crystal; symmetry; system; theory; remark; result
Rh3Te4; C2/m, monoclinic; r²SCAN geometry, b < c < a setting; HSE06 + Boltzmann transport with a constant relaxation time; "the same calculation in r2SCAN missed its lab check on Hall coefficients for a constant mean free path; a component's sign depends on the scattering that is assumed"; low-field ordinary Hall constant at 295 K, averaged over field directions (positive if hole-like) 1.87 ×10⁻¹⁰ m³/C
[MoF3(OH)3]²⁻(aq); -; triplet state, octahedral geometry; B3LYP-D4/C-PCM with no outer waters; a species may have a lower form; largest harmonic wavenumber 3792 1/cm
the gas-phase dissociative electron attachment e⁻ + MoCp(CO)3 → MoCp(CO)2⁻ + CO; -; -; ωB97M-V//ωB97X-D3(BJ); not checked against measurements; thermodynamic energy threshold E_thr at 0 K 0.48 eV
polar orthorhombic HfO2 (space group 29) with cation-site Ba at 6.25% and compensating O vacancies on 3.12% of the O sublattice; -; stress-free, Hf30Ba2O62 SQS supercell, one configuration; HSE06; not checked against measurements; "a-axis lattice parameter 5.293 Å; b 5.038 Å; c-axis lattice constant 5.123 Å"
wurtzite Ga0.75Sc0.25N with Al on 25% of the cation sites; -; stress-free, one quasi-random Ga24Sc12Al12N48 cell; PBEsol; not checked against measurements; longitudinal acoustic velocity along c (open circuit) 7.63 km s⁻¹
amorphous oxide of Ga and Zn in the atomic ratio 5:1; -; "O atom (bonded to 3 Ga; 2.87 Å from the defect) at an O vacancy (charge +2; the missing O was bonded to 3 Ga and 1 Zn; nearest metals Ga at 1.9 Å, Zn at 2.4 Å, Ga at 2.4 Å, Ga at 2.5 Å and Ga at 3.2 Å)"; r²SCAN; "not checked against measurements; a learned potential made the glass; without the cell's charged background, about 0.2 eV higher per unit of positive charge; with the core hole its sign may differ"; "initial-state O 1s core-level binding energy shift relative to the O average in the defect-free film 0.50 eV; ΔEB(O 1s, initial state) with respect to the same site in the defect-free cell 0.29 eV"
amorphous oxide of In and Ga in the atomic ratio 1:1; -; "O atom (bonded to 1 In and 2 Ga; 3.95 Å from the defect) at an O vacancy holding two H (charge +2; as one H on metal and a hydroxyl; the missing O was bonded to 1 In and 2 Ga; nearest metals Ga at 1.8 Å, Ga at 1.9 Å, In at 2.4 Å, Ga at 3.4 Å and In at 3.8 Å)"; HSE06 on r2SCAN geometries; "such values missed their lab check; a learned potential made the glass"; electric quadrupole coupling constant C_Q of the O-17 nucleus 6.37 MHz
gaseous Ir(dmae)2⁺; -; singlet, cation of: bis(2-dimethylaminoethoxo)iridium; ωB97X-D3(BJ); -; "Hirshfeld charge on Ir 0.33 e; Hirshfeld charge on each 2-dimethylaminoethoxo ligand 0.33 e"
the (112) twin boundary in β-Ga2O3; -; -; PBEsol; "from thin grains and few k-points, so it can be tenths of an eV off; the two grains' band edges are offset, which narrows the gap"; "highest occupied level relative to the bulk valence band maximum 0.25 eV; lowest unoccupied level minus the bulk CBM -0.11 eV"
substitutional fluorine impurity (F_O) in amorphous In-Ga-Zn-O of composition In:Ga:Zn = 1:4:1; -; O site originally coordinated by two Ga (1.87, 2.10 Å) and one In (2.18 Å), Fermi level at the CBM, referenced to ½F2 and ½O2; HISS; "a learned potential made the glass; not checked against measurements; one site in one model"; "E^f (q = +1) -1.19 eV; E^f (q = -1) 0.19 eV"
ZrO2(-111) (monoclinic, clean surface); -; ordered monolayer of the phosphonic acid C4H11O3P (R-PO(OH)2 → RPO3H* + H*, R = butyl, H* on a surface anion), 4.51 molecules/nm², 2 per cell; r2SCAN+rVV10 on rev-vdW-DF2 geometries; "this kind of calculation missed its lab check; such changes were mostly too negative; a proton has passed between the heads, so the equation gives their average form"; work function change upon coating (vacuum level shift, no band bending) -1.14 eV
α-cristobalite SiO2(101) with 4.9 single silanols per nm²; -; "surface O atom (bonded to Si, and to Hf of the adsorbate; 0.4 Å below the adsorbate-free surface's top heavy atom) beside the adsorbed product of the step Hf-O-H* + InMe3 → Hf-O-InMe2* + CH4 (earlier: HfCl4 binds at O-H and loses Cl as HCl, then H2O replaces the grafted group's Cl with OH, releasing HCl (three times)), coverage 0.61 per nm²"; PBEsol ΔSCF on r2SCAN+rVV10 geometries; "its lab check passed, but had no case like this; the product may have lower forms"; "EB(O 1s) (adsorbate-free surface E_vac = 0, calibrated to one experimental line) 537.14 eV; ΔEB(O 1s) relative to the substrate line -0.80 eV"
gaseous InH2(iPr); -; name: dihydrido(isopropyl)indium; ωB97X-D3(BJ); -; "In(center)–H(ligand) distance 1.732 Å; In(center)–C(ligand) distance 2.159 Å; smallest ∠(C–In–H) 120 degrees; widest C–In–H angle 121 degrees; θ(H–In–H) 119 degrees"
GaAs(001)-β2(2×4), clean; -; reaction GaCH3(g) → GaCH3* (adsorption of a growth species), slab model with a 2.55 nm² lateral cell; ωB97M-V//r2SCAN+rVV10; "not checked against measurements; includes a rearrangement of the surface"; E_ads (negative for exothermic adsorption) -2.65 eV
Si(111), with one F on each top Si atom; -; etch step (*Si)3Si• + SF6(g) → (*Si)3SiF + SF5(g) (the dangling bond taking F from SF6), 1.15 nm² cell; r2SCAN+rVV10; -; "ZPE(TS) − ZPE(adsorbed state) -0.08 eV; ΔZPE of the transition state relative to the separated reactants -0.07 eV; zero-point correction to the adsorption energy before reaction 0.01 eV; change in zero-point energy from the separated reactants to the separated products -0.08 eV"
vacancy on an inner site of S in free-standing monolayer TiS3; -; -; r2SCAN+rVV10; -; stable charge state at midgap Fermi level 1 e
clean GaAs(001) with the c(4×4)β reconstruction; -; neutral Zn atom on Ga's site, slab model with a 1.28 nm² lateral cell; r2SCAN+rVV10; -; "bond length averaged over all bonds from a third-atomic-layer Zn atom to the host lattice 2.46 Å; mean length of the Zn atom's bonds to the host (in the fifth atomic layer) 2.44 Å; mean length of the Zn atom's bonds to the host (in the seventh atomic layer) 2.44 Å; mean length of the Zn atom's bonds to the host (in the ninth atomic layer) 2.42 Å"
CS⁻ + S dissociation channel of isolated CS2⁻; -; -; ωB97M-V//ωB97X-D3(BJ); not checked against measurements; ΔE_diss(0 K) 4.95 eV
second transition state in the aqueous cleavage of the Ge-Ge bond of GeH(GeH3)F-GeH3 (a cluster model of germanium) by F⁻; -; "3 further explicit waters, etchant at 1 mol/L, associative path; at this point: Ge-O forms and Ge-Ge breaks"; B3LYP-D4/C-PCM; -; "internuclear distance of the scissile Ge–Ge bond to the leaving group 3.339 Å; imaginary-mode frequency νi (magnitude) 46 1/cm; germanium–oxygen separation along the forming bond 2.874 Å; ∠(incoming group···central atom–leaving group) 107 degrees"
beta-Si3N4; P63/m; Ge on Si's site next to O on N's site, charge 0, spin 1/2, on the N site with 3 Si at a mean 1.73 Å, about Cs symmetry, nucleus: N with 2 Si at 1.72 Å and 1 Ge at 1.84 Å, 1.84 Å from the atom with the most spin; HSE06; this charge is never the stable one; integrated p spin density inside the atomic PAW sphere 0.094 electrons
gas-phase reaction SiH3(NiPr2) + NH3 → SiH2(NH2)(NiPr2) + H2; -; -; CCSD(T)//PBE0-D3(BJ); "not checked against measurements; the barrier from the reactants' complex may be much higher"; ΔH‡ (298 K), one step, relative to separated reactants 159.0 kJ mol⁻¹
V_O near the interface of m-HfO2 (001) over amorphous SiO2; -; 5.9 Å into monoclinic HfO2 from interface 1, site bonded to 3 Hf; HSE06; "one site in one model; shallow levels aren't counted"; "stable charge state (EF at VBM of monoclinic HfO2) 2 e; stable charge with the Fermi level at the CBM of monoclinic HfO2 -2 e"
wurtzite Al0.67Sc0.33N with Gd on 8.33% of the cation sites; -; stress-free, one quasi-random Al28Sc16Gd4N48 cell; r2SCAN+rVV10; -; "density 3.974 g cm⁻³; effective polar phonon frequency perpendicular to c 576 1/cm; effective frequency of polar phonons polarised along c 463 1/cm"
ZrCl4; P2/c; -; RPBE//rev-vdW-DF2; "not checked against measurements; has imaginary modes"; harmonic-phonon reaction enthalpy for formation from solid Zr and Cl2 gas (298 K, 1 bar) -1.746 eV per atom